* amorphous InGaZnO4 of low density (5.53 g/cm³), O atom (bonded to 2 In, 1 Ga and 1 Zn; 3.98 Å from the defect) at interstitial H (charge +1; as a hydroxyl; nearest metals Ga at 2.3 Å, In at 2.8 Å, In at 2.9 Å, In at 3.2 Å and In at 3.3 Å): r²SCAN (remark: such values missed their lab check; a learned potential made the glass) ¹⁷O QCC (C_Q) -2.05 MHz, asymmetry parameter of the nuclear quadrupole interaction 0.89